{"formula": "TS2 for the aqueous H2O2 oxidation of the Si-Sn bond in the SiH2(OH)-SnH3 cluster model of SiGeSn", "case": "3 further explicit waters, etchant at 1 mol/L, multistep oxidation; at this point: 2 H transfers", "xc": "ωB97M-V/SMD//B3LYP-D4", "Si-Sn Wiberg bond order (bond to the leaving group)": 0.86, "intrinsic atomic orbital charge on the central Si [e]": 0.85, "intrinsic atomic orbital charge on the leaving Sn [e]": 0.36}